Simulation summary

At the HSE06-D3(BJ)//r2SCAN+rVV10 level, the reaction GeCl4 → GeCl3* + Cl* on dried non-crystalline SiO₂ featuring exposed, strained Si sites and free OH groups at an areal density of 1.4 nm⁻² (1.45 nm² cell) (remark: r2SCAN+rVV10 missed its lab check on barriers; one patch of a glass that a learned potential made; the slab has a lower form) shows an Ea from the adsorbed state of 0.62 eV and an energy of the transition state with respect to the separated reactants of -0.10 eV.